{"compound": "Li3C (lithium carbide)", "space_group": "C2/m, no. 12", "method": "DFT (r2SCAN)", "theoretical density [g cm⁻³]": 0.93, "atomisation energy per atom [eV/atom]": 3.04, "DOS at the Fermi level [per eV per atom]": 0.23}
{"compound": "Tl2P2S6", "space_group": "Immm, no. 71", "method": "r2SCAN+rVV10", "theoretical density [g cm⁻³]": 4.54, "atomisation energy per atom [eV/atom]": 3.44}
{"compound": "Ca5InGe2 (calcium indium germanide)", "space_group": "I4/mcm, no. 140", "method": "DFT (r2SCAN)", "theoretical density [g cm⁻³]": 3.26, "atomisation energy per atom [eV/atom]": 3.23}
{"compound": "perovskite BaHfS3", "method": "r2SCAN+rVV10", "theoretical density [g cm⁻³]": 5.62, "energy above the lowest-energy combination of other phases [meV per atom]": -28, "atomisation energy per atom [eV/atom]": 5.79}
{"compound": "BaB2S4", "space_group": "I422, no. 97", "method": "r2SCAN+rVV10", "theoretical density [g cm⁻³]": 3.22, "atomisation energy per atom [eV/atom]": 5.01}
{"compound": "BaNi2P2 (barium nickel phosphide)", "space_group": "I4/mmm, no. 139", "method": "DFT (r2SCAN)", "theoretical density [g cm⁻³]": 5.72, "energy above the lowest-energy combination of other phases [meV per atom]": -6, "atomisation energy per atom [eV/atom]": 4.51, "DOS at the Fermi level [per eV per atom]": 0.66}
{"compound": "CaCO3", "space_group": "P21/m", "experiment": "CaCO3 (R-3c): cohesive energy = 5.916 eV per atom; CaCO3 (hexagonal): density = 2.71 g/cm³ (single crystal)", "method": "DFT (r2SCAN)", "theoretical density [g cm⁻³]": 2.87, "energy above the lowest-energy combination of other phases [meV per atom]": 19, "atomisation energy per atom [eV/atom]": 6.06}
{"compound": "VAsP", "space_group": "C2/m, no. 12", "method": "DFT (r2SCAN)", "theoretical density [g cm⁻³]": 5.80, "energy above the lowest-energy combination of other phases [meV per atom]": 107, "atomisation energy per atom [eV/atom]": 4.15, "DOS at the Fermi level [per eV per atom]": 0.11}
{"compound": "MoSi2-type Hf2Cu", "space_group": "I4/mmm", "method": "DFT (r2SCAN)", "theoretical density [g cm⁻³]": 12.56, "energy above the lowest-energy combination of other phases [meV per atom]": -41, "atomisation energy per atom [eV/atom]": 5.69, "DOS at the Fermi level [per eV per atom]": 0.47}
{"compound": "Bi3O2SCl3", "space_group": "Pm", "method": "r2SCAN+rVV10", "theoretical density [g cm⁻³]": 6.88, "atomisation energy per atom [eV/atom]": 3.49}
{"compound": "LiYRh3Ir", "space_group": "R3m", "method": "DFT (r2SCAN)", "theoretical density [g cm⁻³]": 9.95, "energy above the lowest-energy combination of other phases [meV per atom]": 29, "atomisation energy per atom [eV/atom]": 5.31, "DOS at the Fermi level [per eV per atom]": 0.79}
{"compound": "TlReO4 (thallium rhenium oxide)", "space_group": "P-4, no. 81", "experiment": "TlReO4 (phase not stated): density = 6.89 g/cm³", "method": "DFT (r2SCAN)", "theoretical density [g cm⁻³]": 6.63, "energy above the lowest-energy combination of other phases [meV per atom]": 16, "atomisation energy per atom [eV/atom]": 5.14}
{"compound": "Ge3(BO3)2", "space_group": "R-3c, no. 167", "method": "r2SCAN+rVV10", "theoretical density [g cm⁻³]": 3.85, "energy above the lowest-energy combination of other phases [meV per atom]": 294, "atomisation energy per atom [eV/atom]": 5.47}
{"compound": "RaBe2Cl6 (radium beryllium chloride)", "space_group": "P-1, no. 2", "method": "r2SCAN+rVV10", "theoretical density [g cm⁻³]": 3.67, "energy above the lowest-energy combination of other phases [meV per atom]": 21, "atomisation energy per atom [eV/atom]": 4.04}
{"compound": "Li2Ga3", "space_group": "P4/mbm", "method": "DFT (PBEsol)", "theoretical density [g cm⁻³]": 4.49, "DOS at the Fermi level [per eV per atom]": 0.28}
{"compound": "CsCl-type ScAu", "method": "DFT (r2SCAN)", "theoretical density [g cm⁻³]": 10.37, "energy above the lowest-energy combination of other phases [meV per atom]": -61, "atomisation energy per atom [eV/atom]": 4.58, "DOS at the Fermi level [per eV per atom]": 0.59}
{"compound": "CsBi2F7 (cesium bismuth fluoride)", "space_group": "Cmm2, no. 35", "method": "DFT (r2SCAN)", "theoretical density [g cm⁻³]": 5.91, "energy above the lowest-energy combination of other phases [meV per atom]": 17, "atomisation energy per atom [eV/atom]": 3.84}
{"compound": "CsSnSb", "space_group": "P212121", "method": "r2SCAN+rVV10", "theoretical density [g cm⁻³]": 4.61, "atomisation energy per atom [eV/atom]": 2.75}
{"compound": "NaOsO3 (sodium osmium oxide)", "space_group": "Cmcm, no. 63", "method": "DFT (r2SCAN)", "theoretical density [g cm⁻³]": 7.83, "energy above the lowest-energy combination of other phases [meV per atom]": 48, "atomisation energy per atom [eV/atom]": 4.93}
{"compound": "NH4VO3", "space_group": "Pbcm, no. 57", "experiment": "density = 2.326 g/cm³ (relative density (water = 1))", "method": "r2SCAN+rVV10", "theoretical density [g cm⁻³]": 2.41, "energy above the lowest-energy combination of other phases [meV per atom]": -12, "atomisation energy per atom [eV/atom]": 4.46}
{"compound": "Cs2MnCl6 (cesium manganese chloride)", "space_group": "Fm-3m, no. 225", "method": "r2SCAN+rVV10", "theoretical density [g cm⁻³]": 3.45, "energy above the lowest-energy combination of other phases [meV per atom]": -79, "atomisation energy per atom [eV/atom]": 3.29}
{"compound": "Si5H4", "space_group": "Imm2, no. 44", "method": "DFT (r2SCAN)", "theoretical density [g cm⁻³]": 1.70, "energy above the lowest-energy combination of other phases [meV per atom]": 85, "atomisation energy per atom [eV/atom]": 3.55}
{"compound": "BaAu2(SO4)4", "space_group": "C2/m, no. 12", "method": "r2SCAN+rVV10", "theoretical density [g cm⁻³]": 4.26, "energy above the lowest-energy combination of other phases [meV per atom]": -31, "atomisation energy per atom [eV/atom]": 4.34}
{"compound": "In4Te4SeS", "space_group": "Pc", "method": "r2SCAN+rVV10", "theoretical density [g cm⁻³]": 5.37, "energy above the lowest-energy combination of other phases [meV per atom]": 24, "atomisation energy per atom [eV/atom]": 3.13}
{"compound": "KNaTe (potassium sodium telluride)", "space_group": "Pnma, no. 62", "method": "DFT (r2SCAN)", "theoretical density [g cm⁻³]": 3.09, "energy above the lowest-energy combination of other phases [meV per atom]": -39, "atomisation energy per atom [eV/atom]": 2.61}
{"compound": "BaCdSbAs", "space_group": "Imm2, no. 44", "method": "DFT (r2SCAN)", "theoretical density [g cm⁻³]": 6.20, "energy above the lowest-energy combination of other phases [meV per atom]": 10, "atomisation energy per atom [eV/atom]": 2.96}
{"compound": "PtBeGe (platinum beryllium germanide)", "space_group": "C222_1, no. 20", "method": "DFT (r2SCAN)", "theoretical density [g cm⁻³]": 10.59, "energy above the lowest-energy combination of other phases [meV per atom]": 159, "DOS at the Fermi level [per eV per atom]": 0.40}
{"compound": "LiMoBeB3 (lithium molybdenum beryllium boride)", "space_group": "Pmm2, no. 25", "method": "DFT (r2SCAN)", "theoretical density [g cm⁻³]": 4.44, "atomisation energy per atom [eV/atom]": 5.07, "DOS at the Fermi level [per eV per atom]": 0.282}
{"compound": "Ni-Ga-Al compound Ni2GaAl", "space_group": "Fm-3m, no. 225", "method": "DFT (r2SCAN)", "theoretical density [g cm⁻³]": 7.53, "energy above the lowest-energy combination of other phases [meV per atom]": 18, "atomisation energy per atom [eV/atom]": 4.46, "DOS at the Fermi level [per eV per atom]": 0.41}
{"compound": "zircon ScVO4", "experiment": "density = 3600 kg/m³", "method": "DFT (PBEsol)", "theoretical density [g cm⁻³]": 3.82}
{"compound": "Sr2Ca2SnS5 (strontium calcium tin sulfide)", "space_group": "C2, no. 5", "method": "DFT (r2SCAN)", "theoretical density [g cm⁻³]": 3.48, "energy above the lowest-energy combination of other phases [meV per atom]": 42, "atomisation energy per atom [eV/atom]": 4.61}
{"compound": "Zr5Te4 (zirconium telluride)", "space_group": "I4/m, no. 87", "method": "r2SCAN+rVV10", "theoretical density [g cm⁻³]": 7.12, "energy above the lowest-energy combination of other phases [meV per atom]": -7, "atomisation energy per atom [eV/atom]": 5.42, "DOS at the Fermi level [per eV per atom]": 0.62}